First-principles data

Compound	System	Functional	Remark	Log10 of the rate constant of the reaction from the adsorbed state in s⁻¹ (250 °C)
amorphous SiO₂ with 4.1 OH/nm²	reaction O-[C8H11O2Si]* + Ru(EtCp)2 → O-Ru(EtCp)* + [C8H11O2Si]EtCp (Ru(EtCp)2 = bis(ethylcyclopentadienyl)ruthenium) at a full inhibitor layer of trimethoxy(phenyl)silane (bound by SiPh(OMe)3 + H* → SiC8H11O2* + CH4O; 2.1 per nm²), less one molecule per cell,, 1.45 nm² cell, gas at 10 Pa	transition-state theory on optB88-vdW//r2SCAN+rVV10	not checked against measurements; a higher saddle may lie on the way; from a constrained structure, not a true saddle; one patch of a glass that a learned potential made; the reference layer relaxed to a lower form; the slab has a lower form; with estimated vibrations	-30.7